LiRhSnZr in F-43m, cubic | MVS | theoretical bandgap 1.41 eV
CFLaO3 in P-62m, hexagonal, under +2.4% shear between [0001] and [11-20] | hybrid DFT (HSE06) | theoretical bandgap 6.84 eV
Rb2AgRhH6 in P-3m1, -4.5% biaxial strain in the (0001) plane, other dimensions held | mBEEF | theoretical bandgap 2.99 eV
AuZn5 in P-62m, hexagonal, -1.5% biaxial strain in (0001), no Poisson relaxation | DFT-LDA | theoretical bandgap 0.00 eV